DFT results

With r2SCAN, we obtain for CdHgSeTe [R3m] (remark: doubtful: it includes the strain energy of another functional's geometry) a formation energy of -0.43 eV atom⁻¹. With PET-OMAD-S (machine-learned potential), we obtain for hexagonal RbKNaP [P63mc, hexagonal] (remark: without LO-TO splitting) an ω_max(Γ) of 175 cm^-1. With rev-vdW-DF2, we obtain for orthorhombic MgLa2 [Cmcm, orthorhombic] a formation energy of -0.07 eV atom⁻¹. Calculations on monoclinic ordered Mg0.5Hg0.5Se [C2/m, monoclinic] with GW (G0W0@PBEsol) yield a calculated bandgap energy of 1.80 eV.